[r2SCAN with half a core hole] amorphous InGaZnO4, O atom (neighbours Zn at 2.02 Å (which has 4 O), In at 2.05 Å (5 O), In at 2.25 Å (5 O), In at 2.34 Å (6 O)), undefected host, quenched structure no. 5, broadening width 1 eV, energies corrected to reproduce the experimental peak in ZnO (remark: such values missed their lab check; a learned potential made the glass): onset of the O K-edge absorption (where the cross-section reaches 0.25 Mb) = 531.59 eV, centroid of the O K-edge absorption (over 528 to 548 eV) = 538.31 eV, peak energy of the O K-edge absorption (1st of 3 peaks) = 533.3 eV, peak energy of the O K-edge absorption (2nd of 3 peaks) = 536.9 eV, peak energy of the O K-edge absorption (3rd of 3 peaks) = 542.4 eV
[LAK + Boltzmann transport with a constant mean free path] Ge2LaRu2 in I4/mmm, r2SCAN lattice parameters and atomic positions (remark: not checked against measurements): transverse orbital magnetoresistance Δρ/ρ (averaged over three axes, with field times mean free path at 100 T nm) = 0.53 %, transverse orbital magnetoresistance Δρ/ρ (averaged over three axes, with field times mean free path at 1000 T nm) = 19 %, longitudinal orbital magnetoresistance Δρ/ρ (averaged over three axes, with field times mean free path at 100 T nm) = 0.14 %, longitudinal orbital magnetoresistance Δρ/ρ (averaged over three axes, with field times mean free path at 1000 T nm) = 2.9 %